Computed values

We ran PBEsol on Pb4MgSeTe4 (I4/mmm) (on the lattice of Pb4CdSeTe4) and found that its median optical transition energy is 2.101 eV. We ran rev-vdW-DF2 on AuNCO (Pm) and found that its median optical transition energy is 3.321 eV. When hexagonal dilithium peroxide (P63/mmc) (+0.75% uniaxial strain along [1-100]) is calculated with r²SCAN, the median optical transition energy is 10.47 eV, the elastic strain energy is -0.048 meV per atom and the uniaxial stress (tension positive) is 1.368 GPa. When PtAgKF6 (P312) (+1% biaxial strain in the (0001) plane) is calculated with r²SCAN, the median optical transition energy is 7.362 eV, the elastic strain energy is 0.647 meV per atom and the average in-plane stress (tensile positive) is 0.586 GPa. When ZnSn3Mg2O6 (Pm) is calculated with r2SCAN+rVV10, the median optical transition energy is 5.304 eV. We ran SCAN on ordered Ba0.5Ca0.5Al2O4 (Pm) (-2.25% biaxial strain in the (100) plane) and found that its median optical transition energy is 12.62 eV, its elastic strain energy is 11.35 meV per atom and its average in-plane stress (tensile positive) is -7.311 GPa. We ran HSE06 on VNbCaO6 (P-1) (P-1 order with 67% unlike pairs) and found that its median optical transition energy is 8.166 eV. We ran PBEsol on potassium hexabromostannate(IV) (I4/m) and found that its median optical transition energy is 6.961 eV. When AlYO2S (P4mm) is calculated with TASK, the median optical transition energy is 9.729 eV. When PbCaP2O8 (C2/c) (on the lattice of CaGeP2O8) is calculated with r²SCAN, the median optical transition energy is 10.93 eV. When Ba5Sb2OSe (P4/mmm) (on the lattice of Ba5Bi2OSe) is calculated with PBEsol, the median optical transition energy is 3.131 eV. We ran TASK on strontium dioxide (Pnma) (+1.6% biaxial strain in the (001) plane) and found that its median optical transition energy is 11.81 eV. We ran TASK on Ga3Cd3Si2SbO14 (P321) and found that its median optical transition energy is 12.39 eV. We ran SCAN+rVV10 on ZnGa2S2TeSe (P1) (+1.6% uniaxial strain along [001], other dimensions held) and found that its median optical transition energy is 5.350 eV. When Sn3PbO8 (Pm) (+2% biaxial strain in the (001) plane, other dimensions held) is calculated with r²SCAN, the median optical transition energy is 6.734 eV, the elastic strain energy is 8.923 meV per atom and the average in-plane stress (tensile positive) is 6.098 GPa. When C5N4 (R3c) (+3% biaxial strain in the (11-20) plane) is calculated with r2SCAN+D3(BJ), the median optical transition energy is 8.575 eV. When MgPbSrH6 (P3m1) is calculated with r²SCAN, the median optical transition energy is 4.794 eV. We ran PBEsol on ordered Mg0.5Cd0.5GeP1.5As0.5 (P1) and found that its median optical transition energy is 3.573 eV. We ran PBEsol on PbZrO3 (R3c) and found that its median optical transition energy is 6.153 eV. We ran TPSS on Bi2SrS4 (Cmcm) and found that its median optical transition energy is 3.500 eV. When Y2S2Te (I4/mmm) is calculated with HSE06+BSE, the median optical transition energy is 3.923 eV. We ran r²SCAN on GaY3O6 (Cmc21) (at 2.5 GPa) and found that its median optical transition energy is 9.819 eV. When InAl5SbAs5 (P3m1) (at 4 GPa) is calculated with PBEsol, the median optical transition energy is 4.099 eV. When sodium hydroselenide (P4/nmm) (on the lattice of NaHS) is calculated with BEEF-vdW (remark: doubtful: it relaxed to a cell whose proportions differ from the given one's by over 8%), the median optical transition energy is 6.998 eV. We ran HSE06+BSE on LuLiH4 (I41/a) and found that its median optical transition energy is 5.699 eV. When lanthanum(III) fluoride (P63/mmc) (+2% uniaxial strain along [0001]) is calculated with TASK, the median optical transition energy is 13.99 eV. We ran r²SCAN on MgLi2SiS4 (C2) and found that its median optical transition energy is 7.781 eV and its relative energy vs. I-42m ordering is -9.768 meV per atom. We ran mTASK on Bi2Ge2Se7 (C2/m) and found that its median optical transition energy is 3.088 eV. We ran mBJ on TiLi2Na2S2O2 (C2/m) and found that its median optical transition energy is 5.138 eV. When Ta2InYO8 (P2) (on the lattice of LaYTa2O8) is calculated with r²SCAN, the median optical transition energy is 8.257 eV. When ordered In0.5Al0.5Cl3 (C2) (+1.5% uniaxial strain along [100]) is calculated with EV93, the median optical transition energy is 9.806 eV. When TiAu2K2Se4 (C222) (on the lattice of K2Ag2TiSe4) is calculated with r²SCAN, the median optical transition energy is 4.220 eV.